Calculated properties

crystal; symmetry; system; functional; remark; electron affinity (EA) [eV]
Sb₄S₃Te₃; C2/m; 2D form, 1-layer slab; r²SCAN+D3(BJ); -; 4.50
In₃GaN₄(11-20); R3m; t_film = 6.9 Å; PBEsol; -; 4.65
C(10-11); R-3; 13.4 Å layer with hydrogen surface passivation; HSE06@PBE; -; 0.78
Cu₂InAlO₄(10-10); P-3m1; t_film = 10.6 Å; PBE+D3(BJ); -; 4.38
In₂GaSb₃(100); I-4m2; t_film = 9.0 Å; PBEsol; -; 4.05
ZrO₂; -; thin (100)-oriented layer, thickness ≈ 8 Å; SCAN; -; 3.65
AgP₂BiSe₆; R-3; 2D form, 2 layers thick; LDA; -; 4.38
BiAsSeTe₂; R3m; 2D form, 3 layers thick; r²SCAN+D4; doubtful; 4.72